BeSiP2 (I-42d), N substituting for P, 1 in 32 by hybrid DFT (HSE06) -> calculated largest gap near E_F 1.841 eV, calculated highest occupied to lowest unoccupied eigenvalue gap 1.841 eV
Sc4SbTe3 (I4/mmm), (100) surface, 11.6 Å film by DFT (r2SCAN) -> surface energy 0.36 J m-2
B5N2P2As (I-4m2) by PET-OMAD-S (machine-learned potential) -> ΔE_f -0.21 eV atom⁻¹
Ca2RhIn3 (R-3m) by DFT (r2SCAN) -> lattice parameter a 5.913 angstrom, c-axis lattice parameter 13.83 angstrom
InAl2Ga3PAs5 (Cm) by DFT (r2SCAN) -> volumetric mass density 4.661 g/cc, mean nearest-neighbour distance 2.438 angstrom, lattice parameter a 17.59 angstrom, b 4.040 angstrom, c-axis lattice parameter 8.073 angstrom, conventional-cell β 103.3 degrees
CaRuP, (100)-oriented film, roughly 12 angstroms thick, using the ordered phase's crystallographic axes, outermost calcium atoms replaced by lanthanum by DFT (PBEsol) -> mean nearest-neighbour distance 2.518 angstrom, z_max − z_min of the atomic positions 10.84 angstrom, separation between a replacement atom and the closest atom in the rest of the thin film 2.769 angstrom
ZnBr2 (P42/nmc), Ga substituting for Zn, 1 in 8 by DFT (LDA) -> calculated largest gap near E_F 1.625 eV, calculated highest occupied to lowest unoccupied eigenvalue gap 0.000 eV
V2WMoTe8 (P3m1) by rVV10 (remark: doubtful: the moment doesn't fit the electron count, so bands are partly filled on this k-mesh) -> maximum spin magnetic moment on a single atom 1.039 μB
TaWMo2, (010)-oriented film, ~9 Å thick, indexed on the ordered crystal's axes by rMS-RPBEl -> calculated bandgap 0.00 eV
SrPo (Fm-3m) by DFT (PBEsol) -> ΔE_f -1.48 eV atom⁻¹
(100)-oriented SrCa2Zn2 surface (Cmmm), 6.6 Å thick by DFT (PBEsol) -> calculated bandgap 0.00 eV
BiSb2GaTe6 (P1), Te-site As (As_Te) (site 2 of 6), 1/18 substitution by BEEF-vdW (remark: doubtful: the cells may differ in a second way, such as a distortion that only some of them made, so their differences needn't come from the stated change) -> density of states within about 0.4 eV of the Fermi energy 0.339 states/eV per atom